NiS in P-3m1, Cl substituting for S, 1 in 18 by r²SCAN (remark: doubtful: it includes the strain energy of another functional's geometry) → energy of substitution 0.3 eV